Computed values

Compound, Space group, Case, Method, Remark, Result
ordered Hf0.5Zr0.5O2, Pc, "La–Y defect pair (La_Zr–Y_Hf), atomically ordered alloy, global-minimum geometry for each charge state q", HSE06, the pair may not be bound; not checked against measurements, transition level above the valence band top at a hydrostatic volume change of -1.5% (0/-2) 1.105 eV; transition level above the valence band top at a hydrostatic volume change of +1.5% (0/-2) 1.085 eV; transition level above the valence band top at -2% biaxial strain in the (001) plane (0/-2) 1.160 eV; transition level above the valence band top at +2% biaxial strain in the (001) plane (0/-2) 1.031 eV; transition level above the valence band top at -1% strain under uniaxial stress along [100] (0/-2) 1.074 eV; transition level above the valence band top at +1% strain under uniaxial stress along [100] (0/-2) 1.109 eV
wurtzite zinc monoxide, P6_3mc, "substitutional Rh impurity at the Zn site, energetically preferred configuration in each charge state", HSE06, not checked against measurements, transition level above the valence band top at a hydrostatic volume change of -1.5% (+1/0) 1.409 eV; transition level above the valence band top at a hydrostatic volume change of +1.5% (+1/0) 1.481 eV; transition level above the valence band top at -2% biaxial strain in the (001) plane (+1/0) 1.206 eV; transition level above the valence band top at +2% biaxial strain in the (001) plane (+1/0) 1.654 eV; transition level above the valence band top at -1% strain under uniaxial stress along [100] in the most favourable orientation (+1/0) 1.396 eV; transition level above the valence band top at +1% strain under uniaxial stress along [100] in the most favourable orientation (+1/0) 1.460 eV